Computed values

When ordered Ga0.8Al0.2As0.6Sb0.4 (R3m, no. 160) ((10-10) plane strained biaxially by -1.2%) is calculated with r2SCAN (remark: doubtful: the gap is so narrow that the bands may be crossed or inverted), the calculated band gap is 0.03 eV.